With HSE06, we obtain for a Gd_In center in ZnInGaO4 (R3m, No. 160) (ordered cell, neutral defect) (remark: its small supercell probably lowers the symmetry) a radial distance R of the 3 nearest O atoms from Gd of 2.26 angstrom, a Gd–O bond-stretching force constant (3 nearest O neighbours) of 4.8 eV/Å², an interatomic distance r between Gd and its 4th–6th closest O atoms of 2.31 angstrom and a Gd–O stretching force constant for the 4th to 6th nearest O atoms of 3.0 eV/Å².